First-principles data

Sc-rich anti-phase boundary on the (1 0 0) plane with translation vector 1/2[1 -1 1] in ScAl (CsCl structure) / r²SCAN (remark: not checked against measurements) / antiphase boundary energy (at the chemical potential of elemental Al) 1.254 J/m²